Crystal; Symmetry; Case; Method; Remark; Result; observed
KAlGe; P-6m2; -; LDA; doubtful: the gap is so narrow that the bands may be inverted; electron effective mass 0.29 mₑ; -
SnGe3C6; I-4m2; -; r²SCAN+rVV10+SOC; -; density of states within about 0.2 eV of the Fermi energy 0.063 states/eV per atom; -
ZnGePAs; I212121, No. 24; -; PBEsol; -; atomic volume 21 Å³ per atom; -
Sr2AsCl; R-3m, No. 166; (0001)-plane biaxial strain: +2%; r2SCAN; without LO-TO splitting; top zone-centre optical mode 160 1/cm; -
AlCdInO4; R3m, No. 160; -; SCAN0; -; computed band-gap energy 3.6 eV; -
Rb4BeP2; R-3m, No. 166; -; PBEsol; doubtful; "orientationally averaged electronic relative permittivity εr,∞ 4.545; long-wavelength refractive index n∞ averaged over polarisation directions 2.132"; -
Cs2Rb2Mg3CdP4; Fmm2, No. 42; -; r2SCAN; doubtful; hole eff. mass (directional harmonic avg.) 0.744 mₑ; -
Cd5SSe2Te2; R3m, No. 160; -; HSE06; -; computed direct band gap 1.006 eV; -
CdFeSn; P4/nmm, No. 129; -; LDA (VWN); -; magnetization M 0.0 μB/atom; -
Be2Al2Si2P3N3; P1, No. 1; -; HSE06; -; computed band-gap energy 1.7 eV; -
WFe5; P-62m, No. 189; constrained to the WNi5 lattice; EAM (force field); -; lowest zone-center optical phonon frequency (negative if imaginary) 81.40 1/cm; -
tetragonal rutile tin dioxide; -; (100)-plane biaxial strain: -3.6%; r²SCAN0; -; "computed direct band gap 4.895 eV; strain energy Es 31.29 meV/atom; mean in-plane normal stress in the tension-positive convention -11.84 GPa"; unstrained SnO2 (rutile, P42/mnm): band gap = 3.7 eV
Li3AlGa2O6; P-31m, No. 162; -; HSE06; -; atomic volume 9 Å³ per atom; -
BaIn2; Imma, No. 74; -; PBEsol; -; lowest zone-center optical phonon frequency (negative if imaginary) 58.89 1/cm; -
ZnGaAlS2O2; C2; -1% biaxial strain in the (001) plane; LDA; -; atomic volume 16 Å³ per atom; -
CrB-type NbB; Cmcm; -; HSE06; -; lowest zone-center optical phonon frequency (negative if imaginary) 217.1 1/cm; -
CaCo2Si2; I4/mmm, No. 139; uniaxial [110] strain of +3%; PBEsol; -; "density of states within about 0.2 eV of the Fermi energy 0.504 states/eV per atom; strain energy Es 9.316 meV/atom; uniaxial stress (tension positive) 6.407 GPa"; -
Sc3IrGa5; P-62m, No. 189; -; r2SCAN; -; density of states within about 0.2 eV of the Fermi energy 0.316 states/eV per atom; -
Na3Sr3P2Sb; P-62m, No. 189; -; vdW-DF2; -; electron effective mass 0.15 mₑ; -
In3AlP2Sb2; P3m1; -; PBEsol; -; "elastic modulus C44 19.52 GPa; Poisson's ratio νH in the Hill approximation 0.310; empirically estimated Vickers hardness 3.514 GPa; polycrystalline longitudinal sound velocity 4.131 km/s; transverse wave speed cT in a polycrystalline solid 2.168 km/s; θD from the mean sound velocity 236.7 K"; -
CdMnTe2; Pmm2, No. 25; -; PBEsol; "not the ground state; without LO-TO splitting"; top zone-centre optical mode 193 1/cm; -
CaHg3F8; Pm-3m, No. 221; -; HSE06+BSE; -; 589 nm refractive index with excitonic contributions included 1.841; -
ordered Sr0.75Ca0.25O; Pm-3m, No. 221; -; PBEsol; -; "highest zone-center phonon frequency of the computed cell 336.4 1/cm; energy of mixing ΔE_mix (reference states: SrO and CaO, both in space group Fm-3m) 34.47 meV/atom"; -
Zr3C2N; P-3m1, No. 164; -; MACE-MPA-0 (machine-learned potential); without LO-TO splitting; top zone-centre optical mode 591 1/cm; -
TlSe-type In0.5Ga0.5Te; -; -; vdW-DF3-opt1; doubtful; lowest zone-center optical phonon frequency (negative if imaginary) -30.46 1/cm; -
In3Au4Sn; Im-3m, No. 229; -; HSE06; doubtful: it includes the strain energy of another functional's geometry; formation energy 0.0 eV/atom; -
ZrNbSe4; I-4m2, No. 119; uniaxial [001] strain of -1%; PBEsol; -; "ab-plane electron-phonon resistivity at room temperature 116.9 uOhm cm; ρph(300 K) along c 195.4 uOhm cm; λep 0.907; electronic MFP λe (T = 300 K) 2.067 nm"; -
sodium tetrafluoroaurate; I4/mcm, No. 140; -; LDA; without LO-TO splitting; top zone-centre optical mode 585 1/cm; -
Sc2InN3; Pmmm; -; r2SCAN; -; "lowest zone-center optical phonon frequency (negative if imaginary) 109.0 1/cm; average lattice thermal conductivity at room temperature 13.85 W m-1 K-1; mean phonon thermal conductivity κph at room temperature, excluding phonon-isotope scattering 13.86 W m-1 K-1"; -
PbSnSSe; P2/m, No. 10; uniaxial [100] strain of -1%; PBEsol; without LO-TO splitting; top zone-centre optical mode 204 1/cm; -
Ba2Cd6BiSb; Amm2, No. 38; constrained to the Ba2In6BiSb lattice; r2SCAN; -; density of states within about 0.2 eV of the Fermi energy 0.235 states/eV per atom; -
ordered In0.6Al0.4As; R3m, No. 160; under 3 GPa pressure; r2SCAN; -; lowest zone-center optical phonon frequency (negative if imaginary) 33.66 1/cm; -